{"formula": "diamond cubic silicon", "case": "N–Au defect pair (N(Si)–Au(Si)), charge -1, spin 1/2, about Cs symmetry, nucleus: Si with 3 Si at 2.31 to 2.34 Å and 1 Au at 2.36 Å, 2.36 Å from the atom with the most spin", "xc": "HSE06", "net spin on the atom (in its Voronoi cell) [electrons]": 0.009, "net s spin on the atom (in its PAW sphere) [electrons]": -0.003, "net p spin on the atom (in its PAW sphere) [electrons]": -0.005, "net d spin on the atom (in its PAW sphere) [electrons]": 0.005}